r2SCAN run on amorphous InGaZnO4 of low density (5.24 g/cm³), Ga atom (bonded to 4 O; 3.18 Å from the defect) at interstitial H (charge +1; as a hydroxyl; nearest metals Zn at 2.4 Å, In at 2.6 Å, In at 2.9 Å, In at 3.1 Å and Ga at 3.2 Å) (remark: such values missed their lab check; a learned potential made the glass; the sign means little, as η is near 1) finished: NQCC C_Q for Ga-71 = 13.8 MHz, electric field gradient asymmetry parameter = 0.95